ωB97X-D3(BJ) run on gaseous Co(CO)(NO)(CNMe)⁺, doublet, cation of: carbonyl(methyl isocyanide)(nitrosyl)cobalt finished: shortest distance from the central cobalt atom to a ligand carbon atom = 1.946 Å, longest Co–C distance from the central atom to a ligand = 1.988 Å, cobalt–nitrogen distance (centre to ligand) = 1.775 Å, carbon–cobalt–carbon angle = 103 deg, smallest ∠(C–Co–N) = 122 deg, largest ∠C–Co–N = 135 deg
ωB97X-D3(BJ) run on gaseous Co(MeCp)2⁺, singlet, cation of: bis(methylcyclopentadienyl)cobalt finished: shortest distance from the central cobalt atom to a ligand carbon atom = 2.025 Å, longest Co–C distance from the central atom to a ligand = 2.045 Å, MeCp-Co-MeCp angle = 180 degrees
ωB97X-D3(BJ) run on gaseous CoCp(C2H4)2⁺, doublet, cation of: (cyclopentadienyl)bis(ethylene)cobalt finished: shortest distance from the central cobalt atom to a ligand carbon atom = 2.076 Å, longest Co–C distance from the central atom to a ligand = 2.241 Å, C2H4-Co-C2H4 angle = 100 degrees, smallest C2H4-Co-Cp angle = 128 degrees, largest C2H4-Co-Cp angle = 129 degrees
ωB97X-D3(BJ) run on gaseous CoCp(N2)⁺, quartet, cation of: (cyclopentadienyl)(dinitrogen)cobalt finished: shortest distance from the central cobalt atom to a ligand carbon atom = 2.113 Å, longest Co–C distance from the central atom to a ligand = 2.235 Å, cobalt–nitrogen distance (centre to ligand) = 2.038 Å, Cnt–Co–N angle (Cnt = cyclopentadienyl centroid) = 143 deg
ωB97X-D3(BJ) run on gaseous Co(CO)3⁺, triplet, cation of: tricarbonylcobalt finished: shortest distance from the central cobalt atom to a ligand carbon atom = 1.980 Å, longest Co–C distance from the central atom to a ligand = 1.985 Å, min ∠C-Co-C = 102 deg, max. bond angle C-Co-C = 155 deg
PBE0-D3(BJ) run on gaseous CoCp(CO)(PF3) finished: shortest Co-C bond length (center to ligand) = 1.719 Å, longest Co–C distance from central atom to ligand = 2.087 Å, Co-P bond length (central atom to ligand) = 2.012 Å, intrinsic atomic orbital charge on the central Co = 0.49 e, QTAIM charge on the central Co = 0.43 e
ωB97X-D3(BJ) run on gaseous Co(allyl)(CO)3⁺, doublet, cation of: (allyl)tricarbonylcobalt finished: shortest distance from the central cobalt atom to a ligand carbon atom = 1.879 Å, longest Co–C distance from the central atom to a ligand = 2.087 Å, min ∠C-Co-C = 96 deg, max. bond angle C-Co-C = 102 deg, smallest C-Co-allyl angle = 103 degrees, largest C-Co-allyl angle = 126 degrees
ωB97X-D3(BJ) run on gaseous CoCp(CO)2, name: dicarbonyl(cyclopentadienyl)cobalt finished: shortest distance from the central cobalt atom to a ligand carbon atom = 1.749 Å, longest Co–C distance from the central atom to a ligand = 2.109 Å, carbon–cobalt–carbon angle = 94 deg, C–Co–Ct angle (Ct = cyclopentadienyl centroid) = 133 deg